Rh2PtGe (#63) was studied in DFT-r2SCAN, where its ρλ along the worst axis equals 22.5 ×10⁻¹⁶ Ω m² and its degree of spin polarization of the current equals 11 %.

Er6Co2Ga (#71) was studied in DFT-r2SCAN, where its ρλ along the worst axis equals 44.7 ×10⁻¹⁶ Ω m² and its degree of spin polarization of the current equals -2 %.

Within DFT-r2SCAN, LaSc2Fe9 (#166) is found to have a ρλ along the worst axis of 30.9 ×10⁻¹⁶ Ω m² and a degree of spin polarization of the current of 27 %.

Within DFT-r2SCAN, Pd3CuSb8 (#148) is found to have a ρλ along the worst axis of 25.7 ×10⁻¹⁶ Ω m².